VAu (010) surface (space group P2_1/m, monoclinic), 4.1 Å thin film
functional: HSEsol+SOC
remark: doubtful: it includes the strain energy of another functional's geometry
surface formation energy: 1.74 J/m^2

Al5P2Sb3 (100) surface (space group I-4m2, tetragonal), 4.2 Å thin film
functional: r2SCAN+rVV10+SOC
remark: doubtful: it includes the strain energy of another functional's geometry
surface formation energy: 0.69 J/m^2